With DFT (r2SCAN), we obtain for hexagonal CuNdSi (space group #187) a ΔH_f of -0.7 eV/atom. Calculations on CoTi2S4 (space group Fd-3m) (double counting: fixed, kelvin: 600) with PBEsol+DMFT at 600 K with a fixed double counting, paramagnetic yield a charge gap of the paramagnetic DMFT solution of 0.0 eV, a m*/m_DFT from DMFT of 4.5, a DMFT Sommerfeld coefficient C_el/T per formula unit of 124.3 mJ/(mol K²), a largest PM-state long-lived site magnetic moment along one axis calculated with DMFT of 1.7 μ_B and a max. local √⟨m_z²⟩ (DMFT) of 1.96 μ_B. Experimentally, Cr (Im-3m) has a density of 7.1 g/cm³ (given as specific gravity) and a cohesive energy of 396.6 kJ/mol (298 K). With DFT-PBE, we obtain for cubic Cr (space group #229) a density ρ of 7.34 g/cc, a decomposition energy ΔE_d (compound minus competing phases) of 0 meV/atom, a cohesive energy of 4.12 eV/atom and a density of states at the Fermi energy of 0.31 per eV per atom. Calculations on MgBeSe2 (space group I-42d) with hybrid DFT (HSE06) yield a theoretical minimum vertical gap between the valence and conduction bands of 3.65 eV, a density ρ of 3.72 g/cc and a decomposition energy ΔE_d (compound minus competing phases) of 45 meV/atom.